First-principles data

| Crystal | Space group | Functional | Tuned share of exact exchange at short range [%] | Spread of the Wannier function that it's tuned on [Å²] |
|---|---|---|---|---|
| SrBe3O4 | P-62c | an optimally tuned hybrid (PBE-based) | 32.2 | 1.14 |
| cubic perovskite RbMgF3 | Pm-3m | an optimally tuned hybrid (PBE-based) | 45.1 | 0.87 |
| K3Au3Bi2 | R-3m, No. 166 | an optimally tuned hybrid (PBE-based) | 25.0 | 4.94 |
| BiSeI | Pnma, No. 62 | an optimally tuned hybrid (PBE-based) | 32.7 | 3.18 |
| Mg2AsN3 | Cc, No. 9 | an optimally tuned hybrid (PBE-based) | 24.4 | 1.43 |
| LiInS2 | Pm, No. 6 | an optimally tuned hybrid (PBE-based) | 38.6 | 1.89 |
| SbSeI | Pnma, No. 62 | an optimally tuned hybrid (PBE-based) | 33.2 | 2.89 |
| KIO3 | R3c, No. 161 | an optimally tuned hybrid (PBE-based) | 28.5 | 2.65 |